- tetragonal BeCu<sub>2</sub>F<sub>4</sub> in I-42m, No. 121: DFT-r2SCAN median energy of the optical transitions 7.704 eV
- orthorhombic perovskite YScO<sub>3</sub>, under uniaxial strain of +1.5% in the [100] direction, other dimensions fixed: DFT-PBEsol median energy of the optical transitions 8.028 eV, energy relative to the unstrained cell 2.612 meV/atom, uniaxial stress, positive in tension 5.026 GPa
- orthorhombic ScBiO<sub>4</sub> in Cmmm, No. 65: DFT-HSE06 median energy of the optical transitions 8.651 eV
- cubic Cs<sub>2</sub>TlRhF<sub>6</sub> in Fm-3m, No. 225: DFT-PBEsol median energy of the optical transitions 7.200 eV
- chalcopyrite MgSiAs<sub>2</sub>: WC median energy of the optical transitions 3.869 eV
- HfPtS3Te in P3m1, +4.5% uniaxial strain along [0001]: HSE06+BSE median energy of the optical transitions 2.786 eV
- cubic inverse perovskite Ca<sub>3</sub>GeO: r²SCAN-L median energy of the optical transitions 2.195 eV
- cubic Al1 Cl6 Fr2 K1 in Fm-3m: AK13 median energy of the optical transitions 13.29 eV
- trigonal Mg<sub>2</sub>SiO<sub>4</sub> in P-3m1, No. 164, uniaxially strained by -2.25% along [1-100]: LAK median energy of the optical transitions 13.66 eV
- trigonal BaZn<sub>2</sub>As<sub>2</sub> in P-3m1, No. 164, -1% (0001) biaxial strain: DFT-r2SCAN median energy of the optical transitions 3.611 eV, energy relative to the unstrained cell 1.819 meV/atom, mean in-plane stress, positive in tension -1.252 GPa
- reidite (ZrSiO4) in I41/a, at 4 GPa: DFT-PBEsol median energy of the optical transitions 9.261 eV
- tetragonal Pb<sub>2</sub>GeO<sub>4</sub> in I4/mmm, No. 139: BEEF-vdW median energy of the optical transitions 5.674 eV
- tetragonal Sr<sub>2</sub>Y<sub>2</sub>O<sub>5</sub> in P4/mmm, No. 123: MS2 median energy of the optical transitions 8.006 eV
- 2H-WTe<sub>2</sub>, at 2 gigapascals: DFT (LDA) median energy of the optical transitions 3.308 eV
- orthorhombic IrAsTe in Pca2<sub>1</sub>, No. 29, uniaxially strained by -2.25% along [010]: DFT-r2SCAN median energy of the optical transitions 3.788 eV, energy relative to the unstrained cell 9.776 meV/atom, uniaxial stress, positive in tension -7.053 GPa
- Si: HSE06+BSE median energy of the optical transitions 4.058 eV